| Crystal | System | Method | Remark | Hf 4f7/2 CLS relative to the substrate component [eV] |
|---|---|---|---|---|
| aminated m-HfO2(001) with 3.8 bridging NH2/nm² and 3.8 bridging OH/nm² | surface Hf atom (bonded to 5 O and N, and to O of the adsorbate; 1.3 Å below the adsorbate-free surface's top heavy atom) beside intact adsorbed RuO4, surface coverage 0.95 nm⁻² | PBEsol ΔSCF on r2SCAN+rVV10 geometries | its lab check passed, but had no case like this; the surface is metastable, as it has a lower form; less sure for a transition metal in a compound | -0.16 |